DFT results

r²SCAN run on Ca4Nb2O9 in P-3c1 finished: effective mass of electrons = 8.80 mₑ
r²SCAN+rVV10 run on Sr2PrInTe5 in Cmc21 finished: smallest principal effective mass of holes = 0.57 mₑ, largest principal effective mass of holes = 4.05 mₑ, hole density-of-states effective mass = 1.90 mₑ, splitting between the top two valence bands at the VBM = 0.03 eV, minimum VB1–VB2 splitting over states near the VBM = 0.00 eV, magnitude of the exchange splitting of the valence band edge = 0.00 eV
r²SCAN run on CsCuSe2 in P21/c, (001) surface finished: surface formation energy = 0.14 J m⁻²
PBE0 run on Mg3Nb2O8 in Cmce finished: enthalpy of formation = -2.82 eV per atom
r²SCAN+U run on V3O5 in P2/c finished: mass density = 4.69 g/cc, decomposition energy ΔEd (compound minus competing phases) = -10 meV/atom [expt.: density = 4.76 g/cm³ (Magnéli phase)]
the Bethe-Salpeter equation (on r²SCAN's bands) run on Pb2OF2 in P42/nmc, gap: HSE06 finished: S1 exciton binding energy (BSE) = 0.444 eV, splitting between the lowest singlet and the lowest bright exciton = 0.000 meV, energy difference ΔE between the first non-dark singlet state and the lowest singlet state = 0.000 meV, first bright exciton's total oscillator strength = 2.41 per nm³, lowest bright exciton oscillator strength for optimally polarised light = 3.6 per nm³, exciton singlet–triplet splitting = 206.5 meV
HSE06+D3 run on SbSiTe3 in R-3 finished: V/N = 29.8 A^3/atom
DD-RSH-CAM with spin-orbit coupling run on Ba3Ga4O9 in P-1 finished: calculated band gap Eg = 6.56 eV
r²SCAN with independent particles and HSE06's gap, at 589 nm run on In3AlP4 in I-42m, gap: HSE06, wavelength: 589, thickness: 500 finished: real part of the refractive index at 589 nm (provided the direct gap exceeds the photon energy) = 3.27, birefringence Δn at 589 nm for a photon energy below the direct gap = 0.034
r²SCAN run on ScPdGe in P-62m finished: width of the hyperbolic energy window = 0.00 eV, chroma C* = 4, lightness L* = 73, CIE a* = 3, b* (yellowness/blueness) = 2, minimum plasma energy over polarizations = 3.08 eV
r²SCAN run on zircon-type scandium arsenate in I41/amd finished: mass density = 4.41 g/cc, decomposition energy ΔEd (compound minus competing phases) = -117 meV/atom, cohesive energy (E_coh) = 5.51 eV per atom
r²SCAN run on Ba8In8O19 in Cm finished: r2SCAN phonon thermal conductivity in the a direction at 300 K from Boltzmann transport theory = 1.96 W m-1 K-1, b-axis κl at T = 300 K obtained by solving the BTE with the r²SCAN functional = 1.70 W m-1 K-1, lattice thermal conductivity along the c axis at 300 K (BTE, r2SCAN) = 2.07 W m-1 K-1, phonon mean free path at 50% cumulative lattice thermal conductivity at 300 K (BTE, r2SCAN) = 36.8 nm, average lattice thermal conductivity κL at 300 K without isotope scattering (Boltzmann transport equation, r2SCAN) = 1.91 W m-1 K-1, 4-phonon to total scattering rate ratio for heat-carrying modes (phonon BTE, r2SCAN, 300 K) = 8.8 %
a photodiode's simulation (drift-diffusion, with HSE06's gap and AMSET on r²SCAN's bands) run on CaCu2O4 in I41/a, wavelength: 670, thickness: 2500, diameter: 30, bias: 5, gap: HSE06, bands: semilocal (remark: for evenly absorbed light, since the calculation absorbs none) finished: photodetector bandwidth = 0.34 GHz, saturation photocurrent density = 74.1 A/cm²
the Bethe-Salpeter equation for an X-ray absorption spectrum (on r²SCAN's bands) run on zabuyelite (lithium carbonate) in C2/c finished: X-ray absorption cross section at the first maximum of the carbon K edge from the Bethe–Salpeter equation = 9.00 Mb
r²SCAN run on barium dititanate (BaTi2O5) in Pnma finished: clamped-ion permittivity ε∞ computed with the r2SCAN functional = 4.37
r²SCAN0 run on Sr2Hf7O16 in R-3 (remark: without LO-TO splitting) finished: highest Γ-point phonon frequency = 811 cm⁻¹